Calculated properties

Ba2AgScO4 [P4/mmm] was studied in DFT-r2SCAN, where its net magnetic moment equals 0.00 μB/atom.
Within Boltzmann equation in r2SCAN, with Sb's mass set to 74.9, LaMnOSb [P4/nmm, #129] (temperature: 300, mass of: Sb, mass: 74.9) (remark: without scattering by spins) is found to have a lattice thermal conductivity along b at 300 K by the Boltzmann equation in r2SCAN, with one element's mass changed of 8.50 W/(m K) and a lattice thermal conductivity along c at 300 K by the Boltzmann equation in r2SCAN, with one element's mass changed of 4.04 W/(m K).